Calculated properties

optB88-vdW//rev-vdW-DF2 gives adsorbed SiI₂CH₂CHCH₂ on the Ni-terminated (100) surface of δ-Ni₂Si (axis convention b < a < c) (remark: the same calculation in rev-vdW-DF2 missed its lab check) a formation energy (against CH4(g), SiH4(g), HI(g) and H2(g)) of -1.85 eV.
scalar-relativistic r2SCAN predicts that the Ge + Sn system (two neutral atoms in free space) (energetically lowest electronic state obtained) has a highest occupied orbital energy (0.3 Å apart) of -3.57 eV, a highest occupied orbital energy (0.35 Å apart) of -2.83 eV, a highest occupied orbital energy (0.4 Å apart) of -3.17 eV, a highest occupied orbital energy (0.45 Å apart) of -2.23 eV, a highest occupied orbital energy (0.5 Å apart) of -2.10 eV and a highest occupied orbital energy (0.6 Å apart) of -2.50 eV.
r2SCAN+rVV10//rev-vdW-DF2 gives the reaction IrCl(CO)2* → IrCl(CO)* + CO* on Ir(111) precovered with 3.9 CO per nm² (1.03 nm² cell) (remark: this method puts whole depositions too far uphill) a reaction energy (each species adsorbed separately) of -0.19 eV.
PBEsol (partly with r2SCAN force constants) + T-matrix and Boltzmann transport predicts that a lanthanum-on-indium substitution (LaIn) in InP (neutral, defect concentration 1 × 10²⁰ cm⁻³) (remark: the same calculation in r2SCAN missed its lab check; from a small supercell, whose images affect the defect strongly) has a lattice thermal conductivity at 300 K (free paths limited by boundaries to 20 nm) of 3.38 W/(m K), a lattice thermal conductivity at 300 K (free paths limited by boundaries to 100 nm) of 6.56 W/(m K) and a lattice thermal conductivity at 300 K (free paths limited by boundaries to 1000 nm) of 10.6 W/(m K).